Calculated properties

With PBE, we obtain for Mg2ZnCd3SSe5 (P3m1) an E_form of -0.83 eV per atom.
Calculations on ordered CdS0.5Te0.5 (P3m1) (25% unlike-species pairs, P3m1 ordering) with PBE+D3(BJ) yield a V/N of 29.2 Å3/atom.
Calculations on Hg4Zn2Se3Te3 (Pm) (biaxially strained by +2% in the (100) plane) with PET-OMat-S (machine-learned potential) yield a V/N of 31.9 Å3/atom.
Calculations on BeGeBi2 (R3m) with PBEsol yield a density of electronic states g(E) within roughly 0.2 eV on either side of the Fermi level of 0.151 states/eV per atom and an average Fermi velocity of 6.594 10⁵ m/s.